Computed values

crystal & space group & case & method & remark & result \\
\hline
VRh3 & Pm-3m & -1.6% biaxial strain in the (001) plane & DFT (LDA) & doubtful: the average over energy may be far from the value at the Fermi level itself, and can even change the other way & mean density of states in a window of roughly ±0.2 eV centred on E_F 0.609 states/eV per atom \\
titanium tritelluride & P4/mmm & - & SCAN+rVV10 & - & mean density of states in a window of roughly ±0.2 eV centred on E_F 0.459 states/eV per atom; spin polarization near the Fermi level 43.70 %; largest on-site spin moment 1.647 Bohr magnetons \\
rutile VO2 & P42/mnm & +0.75% shear strain between [110] and [001] & vdW-DF & - & mean density of states in a window of roughly ±0.2 eV centred on E_F 0.503 states/eV per atom; spin polarization near the Fermi level 98.97 %; largest on-site spin moment 1.022 Bohr magnetons \\
HfAu₄Ag & C2/m & - & DFT-HSE06 & - & mean density of states in a window of roughly ±0.2 eV centred on E_F 0.363 states/eV per atom \\
Cu₃BiO₆ & Cmmm & - & WC & - & mean density of states in a window of roughly ±0.2 eV centred on E_F 0.838 states/eV per atom \\
TaTiNi₂ & P4/mmm & - & DFT (LDA) & - & mean density of states in a window of roughly ±0.2 eV centred on E_F 1.327 states/eV per atom; average Fermi velocity 3.108 10⁵ m/s \\
ScPd2Ga4 & R-3m & -1% uniaxial strain along [11-20] & DFT-r2SCAN & - & mean density of states in a window of roughly ±0.2 eV centred on E_F 0.325 states/eV per atom; strain energy 0.582 meV atom⁻¹; axial stress under uniaxial loading (tensile positive) -1.123 GPa \\
CoNi₂InSb & P-6m2 & ε_[1-100] = +1.5%, uniaxial & DFT-r2SCAN & - & mean density of states in a window of roughly ±0.2 eV centred on E_F 0.855 states/eV per atom; strain energy 1.272 meV atom⁻¹; axial stress under uniaxial loading (tensile positive) 1.888 GPa \\
TaCrW2C3 & R3m & on the lattice of TaNbW2C3 & DFT-r2SCAN & - & mean density of states in a window of roughly ±0.2 eV centred on E_F 0.645 states/eV per atom \\
Co₅Ni₃Pt₂ & Amm2 & under +6.75% shear between [010] and [001] & DFT-r2SCAN & - & mean density of states in a window of roughly ±0.2 eV centred on E_F 0.844 states/eV per atom; spin polarization near the Fermi level -66.66 %; largest on-site spin moment 2.108 Bohr magnetons; strain energy 12.64 meV atom⁻¹; shear stress 5.330 GPa \\
Ni₃PdSn₃ & Cm & - & DFT-PBEsol & - & mean density of states in a window of roughly ±0.2 eV centred on E_F 0.608 states/eV per atom \\
SmPt2Zn2 & P4/mmm & - & DFT-HSE06 & doubtful: the run may have ended in a false, metastable or unconverged electronic or spin state & mean density of states in a window of roughly ±0.2 eV centred on E_F 0.377 states/eV per atom; spin polarization near the Fermi level 3.12 % \\
GeSi₇C₂ & Imm2 & under +0.75% shear between [010] and [001] & r2SCAN-L & - & mean density of states in a window of roughly ±0.2 eV centred on E_F 0.053 states/eV per atom \\
Y₆Ga₂O & Fm-3m & - & DFT-r2SCAN & - & mean density of states in a window of roughly ±0.2 eV centred on E_F 0.881 states/eV per atom; arithmetic mean of the Voigt and Reuss shear moduli 33.07 GPa; Young's modulus (Voigt–Reuss–Hill average) 85.05 GPa; elastic tensor component C11 104.1 GPa; elastic tensor component C12 47.35 GPa; elastic tensor component C44 36.62 GPa \\
Mg₂Pt₄B & Cmmm & - & WC & - & mean density of states in a window of roughly ±0.2 eV centred on E_F 0.301 states/eV per atom \\
Au₄In₃Sb & Cmmm & - & DFT-r2SCAN & - & mean density of states in a window of roughly ±0.2 eV centred on E_F 0.378 states/eV per atom \\